Calculated properties

ωB97M-V//ωB97X-D3(BJ) predicts that the gas-phase dissociative electron attachment e⁻ + SiH3(nBu) → SiH3⁻ + nBu (remark: not checked against measurements) has a thermochemical threshold energy at 0 K of 2.21 eV.
B2GP-PLYP-D3(BJ)//ωB97X-D3(BJ) predicts that ZrCl3⁻ formation through loss of neutral SiH3O in DEA to gaseous ZrCl3(OSiH3) (remark: not checked against measurements; a ground state's spin is unsure; spin-contaminated) has a thermochemical threshold energy at 0 K of 4.55 eV.
B2GP-PLYP-D3(BJ)//ωB97X-D3(BJ) predicts that the process e⁻ + Mo(PF3)4 → Mo(PF3)3 + PF3⁻ (dissociative attachment, gas phase) (remark: not checked against measurements) has a thermochemical threshold energy at 0 K of 1.97 eV.
CCSD(T)//ωB97X-D3(BJ) predicts that the gas-phase dissociative electron attachment e⁻ + ZnH(OtBu) → ZnH⁻ + OtBu (remark: not checked against measurements) has a thermochemical threshold energy at 0 K of 3.26 eV.
B2GP-PLYP-D3(BJ)//ωB97X-D3(BJ) gives the gas-phase dissociative ionization e⁻ + MoCp(NH2)2 → MoCp(NH2) + NH2⁺ + 2 e⁻ (remark: not checked against measurements; a ground state's spin is unsure) a thermochemical threshold energy at 0 K of 14.18 eV.
B2GP-PLYP-D3(BJ)//ωB97X-D3(BJ) gives the gas-phase dissociative ionization e⁻ + MeC≡CMe → CH3CCCH2⁺ + H + 2 e⁻ (parent molecule: 2-butyne) (remark: this method's mean absolute error is over its lab check's limit) a thermochemical threshold energy at 0 K of 11.59 eV.
PBE0-D3(BJ)//ωB97X-D3(BJ) predicts that the gas-phase dissociative ionization e⁻ + Mo(CO)5(PF3) → Mo(CO)4(PF3)⁺ + CO + 2 e⁻ (remark: not checked against measurements) has a thermochemical threshold energy at 0 K of 10.11 eV.
PBE0-D3(BJ)//ωB97X-D3(BJ) gives Fe(PF3)⁻ formation through loss of neutral PF3 in DEA to gaseous Fe(PF3)2 (remark: not checked against measurements) a thermochemical threshold energy at 0 K of 0.12 eV.
r2SCAN-D4//ωB97X-D3(BJ) gives GeH(NH2)⁻ formation through loss of neutral NH2 in DEA to gaseous GeH(NH2)2 (remark: not checked against measurements) a thermochemical threshold energy at 0 K of 1.59 eV.
r2SCAN-D4//ωB97X-D3(BJ) gives dissociative ionization of gas-phase PtBr3 by electron impact to give PtBr2⁺ + Br + 2e⁻ (remark: not checked against measurements; a ground state's spin is unsure) a thermochemical threshold energy at 0 K of 11.73 eV.
PBE0-D3(BJ)//ωB97X-D3(BJ) gives the gas-phase ion-pair formation e⁻ + SnPhCl3 → SnCl3⁻ + Ph⁺ + e⁻ (remark: not checked against measurements) a thermochemical threshold energy at 0 K of 7.41 eV.
PBE0-D3(BJ)//ωB97X-D3(BJ) predicts that the gas-phase dissociative ionization e⁻ + OEt → MeCHO⁺ + H + 2 e⁻ (parent molecule: ethoxyl radical) (remark: not checked against measurements; a structure keeps a stray imaginary mode) has a thermochemical threshold energy at 0 K of 10.77 eV.
r2SCAN-D4//ωB97X-D3(BJ) gives the gas-phase dissociative ionization e⁻ + Ga(O)Me → GaMe + O⁺ + 2 e⁻ (remark: not checked against measurements) a thermochemical threshold energy at 0 K of 18.28 eV.
PBE0-D3(BJ)//ωB97X-D3(BJ) gives the gas-phase dissociative ionization e⁻ + Ti(NH2)2(NMe2)2 → Ti(NH2)2(NMe2)⁺ + NMe2 + 2 e⁻ (remark: not checked against measurements) a thermochemical threshold energy at 0 K of 9.14 eV.
B2GP-PLYP-D3(BJ)//ωB97X-D3(BJ) predicts that the gas-phase dissociative ionization e⁻ + ZnCl(dmae) → Zn(dmae)⁺ + Cl + 2 e⁻ (dmae: 2-dimethylaminoethoxo) (remark: not checked against measurements) has a thermochemical threshold energy at 0 K of 11.19 eV.
B2GP-PLYP-D3(BJ)//ωB97X-D3(BJ) predicts that the gas-phase ion-pair formation e⁻ + ZnMe(NHtBu) → ZnMe⁻ + NHtBu⁺ (rearranged) + e⁻ (remark: not checked against measurements) has a thermochemical threshold energy at 0 K of 7.54 eV.